Task: estimate the harmonic transition-state theory on optB88-vdW//rev-vdW-DF2 result for the elementary step IrCl(CO)3* → IrCl(CO)2* + CO* over Ir(111) in the presence of 5.8 preadsorbed CH3 species per nm² (1.03 nm² cell) (remark: the same calculation in rev-vdW-DF2 missed its lab check on clean surfaces' barriers; an adsorbed state may be short-lived; the saddle has no imaginary mode on a rigid slab; the layer rearranges into a higher form than its reference, and a lower one may exist; may be too fast, as any rise to the separated fragments isn't counted).
Answer: base-10 logarithm of the forward reaction rate constant in s⁻¹ at 200 °C 9.3, base-10 logarithm of the forward reaction rate constant in s⁻¹ at 300 °C 10.0 and base-10 logarithm of the forward reaction rate constant in s⁻¹ at 400 °C 10.4